Mn5Si3-type Y₅Si₃, hafnium-on-yttrium substitution (8-fold site), substituted fraction x = 1/20 | r²SCAN-L (remark: doubtful: it includes the strain energy of another functional's geometry) | energy of substitution 0.56 eV
Al₅In₂As₇ (space group Cm), silicon-on-aluminum substitution (site 2 of 5), substituted fraction x = 1/15 | r²SCAN+rVV10 (remark: doubtful) | energy of substitution 2.08 eV
Pb₄Se₃Te (space group P4/mmm), phosphorus-on-tellurium substitution, substituted fraction x = 1/4 | optB88-vdW (remark: doubtful: it includes the strain energy of another functional's geometry) | energy of substitution 1.34 eV
WNb₄C₂N₃ (space group P3m1), oxygen-on-carbon substitution (site 1 of 2), substituted fraction x = 1/8 | DFT (PBEsol) | energy of substitution -3.93 eV
silver gallium ditelluride (space group R3m), sulfur-on-tellurium substitution (next to 1 Ag and 3 Ga), substituted fraction x = 1/14 | SevenNet-0 (machine-learned potential) | energy of substitution -0.15 eV
L12 titanium trialuminide, tin-on-aluminum substitution, substituted fraction x = 1/24 | MS-PBEl (remark: doubtful: it includes the strain energy of another functional's geometry) | energy of substitution 0.89 eV
Cu₂Ti (space group P6/mmm), niobium-on-titanium substitution, substituted fraction x = 1/9 | DFT (PBEsol) | energy of substitution 0.21 eV
AlCu₄Hf (space group F4̄3m), gold-on-copper substitution, substituted fraction x = 1/16 | mBEEF (remark: doubtful: it includes the strain energy of another functional's geometry) | energy of substitution -0.19 eV
cinnabar-type HgSe (space group P3221), Pb substituting for Hg, 1 in 12 | rVV10 | energy of substitution -0.46 eV
L12 Ni₃Ge, lithium-on-germanium substitution, substituted fraction x = 1/8 | DFT (PBEsol) | energy of substitution 1.64 eV
Cu₂AgCo₉ (space group C2/m), manganese-on-copper substitution, substituted fraction x = 1/8 | DFT (PBEsol) | energy of substitution -0.12 eV
magnesium diiodide (space group P3m1), tellurium-on-iodine substitution (site 3 of 6), substituted fraction x = 1/24 | DFT-LDA (remark: doubtful: it includes the strain energy of another functional's geometry) | energy of substitution 2.51 eV
Pt₅S₄Se₅Te (space group P3m1), aluminum-on-platinum substitution (site 3 of 5), substituted fraction x = 1/15 | SevenNet-l3i5+D3(BJ) (machine-learned potential) | energy of substitution -1.13 eV
AlGaPdRu (space group Pmmm), cadmium-on-gallium substitution, substituted fraction x = 1/8 | MACE-MPA-0 (machine-learned potential) | energy of substitution 1.30 eV
CaCuO2 (space group P4/mmm), F substituting for O, 1 in 16 | SevenNet-l3i5 (machine-learned potential) | energy of substitution -1.41 eV
ZnRu₆Ti₅ (space group C2/m), niobium-on-titanium substitution (site 2 of 3), substituted fraction x = 1/10 | PET-OMat-S (machine-learned potential) | energy of substitution 0.60 eV
LiC₂O₂ (space group C2/m), phosphorus-on-carbon substitution (site 2 of 2), substituted fraction x = 1/20 | HSE06 hybrid DFT | energy of substitution 0.90 eV
InTa₅ (space group C2/m), vanadium-on-tantalum substitution (site 1 of 3), substituted fraction x = 1/20 | r²SCAN+SOC (remark: doubtful: it includes the strain energy of another functional's geometry) | energy of substitution -0.03 eV
palladium monoselenide (space group P4₂/m), zirconium-on-palladium substitution (site 2 of 3), substituted fraction x = 1/16 | DFT (PBEsol) | energy of substitution -1.99 eV
zinc-blende indium monophosphide (space group F4̄3m), tantalum-on-indium substitution, substituted fraction x = 1/16 | DFT (PBEsol) | energy of substitution 1.60 eV
CuPdCa₂P₂ (space group P6̄m2), platinum-on-palladium substitution, substituted fraction x = 1/4 | MS-PBEl (remark: doubtful: it includes the strain energy of another functional's geometry) | energy of substitution -0.24 eV
Bi₅SbSe₂Te₇ (space group P1), phosphorus-on-selenium substitution (next to 6 Bi), substituted fraction x = 1/4 | r²SCAN+D3(BJ) | energy of substitution 1.75 eV
GaIn₅P₄As₂ (space group P4̄m2), germanium-on-indium substitution (next to 2 As and 2 P), substituted fraction x = 1/10 | DFT-LDA (remark: doubtful: it includes the strain energy of another functional's geometry) | energy of substitution 1.06 eV
W₈NbTa₃ (space group P3m1), manganese-on-tantalum substitution (next to 3 Nb and 5 W), substituted fraction x = 1/12 | r2SCAN meta-GGA | energy of substitution 0.88 eV
In₃Fe₂Hf₃ (space group P31m), gallium-on-indium substitution, substituted fraction x = 1/9 | DFT (PBEsol) | energy of substitution -0.40 eV
Al₂GaInO₆ (space group R3̄), tin-on-indium substitution, substituted fraction x = 1/4 | r2SCAN meta-GGA | energy of substitution 2.28 eV
ZnBe₃Te₄ (space group P4̄3m), gold-on-beryllium substitution, substituted fraction x = 1/12 | PET-OMat-S+D3(BJ) (machine-learned potential) | energy of substitution 0.88 eV
SnInSb (space group R3m), thallium-on-indium substitution (site 1 of 2), substituted fraction x = 1/8 | r²SCAN+SOC | energy of substitution 0.05 eV
Sr2Ir4InSb3 (space group C222), Ga substituting for Sb (4-fold site), 1 in 9 | HSE06 hybrid DFT | energy of substitution 0.31 eV
Ti2GaC MAX phase (space group P63/mmc), O substituting for C, 1 in 8 | r²SCAN+D3(BJ) | energy of substitution -3.64 eV
ilmenite-type ZnSnO3 (space group R-3), Zr substituting for Zn, 1 in 8 | optB88-vdW (remark: doubtful: it includes the strain energy of another functional's geometry) | energy of substitution -4.01 eV
Bi2O2Se (space group I4/mmm), Fe substituting for Bi, 1 in 10 | r²SCAN+rVV10 | energy of substitution 0.81 eV